molybdenum tin sulfide (MoSnS$_4$) [P$\bar{6}$m2] | rev-vdW-DF2 | elastic tensor component C$_{11}$: 171.1 GPa | elastic tensor component C$_{12}$: 53.42 GPa | elastic tensor component C$_{13}$: 12.74 GPa | elastic tensor component C$_{33}$: 49.13 GPa | elastic tensor component C$_{44}$: -26.62 GPa
intermetallic CoPt [Pm$\bar{3}$m] | DFT-LDA (remark: doubtful: the cell is unstable against strain in DFT) | elastic tensor component C$_{11}$: 133.2 GPa | elastic tensor component C$_{12}$: 304.1 GPa | elastic tensor component C$_{44}$: 143.8 GPa
In$_2$GaNAs$_2$ [P3m1] | GGA-PBE (remark: doubtful: the cell is unstable against strain in DFT) | elastic tensor component C$_{11}$: 40.95 GPa | elastic tensor component C$_{12}$: 90.06 GPa | elastic tensor component C$_{13}$: 38.31 GPa | elastic tensor component C$_{33}$: 130.9 GPa | elastic tensor component C$_{44}$: 23.27 GPa
zinc indium germanide (ZnInGe) [F$\bar{4}$3m] | PET-OMAD-S (machine-learned potential) (remark: doubtful: the cell is unstable against strain in DFT) | elastic tensor component C$_{11}$: 30.75 GPa | elastic tensor component C$_{12}$: 61.17 GPa | elastic tensor component C$_{44}$: -38.71 GPa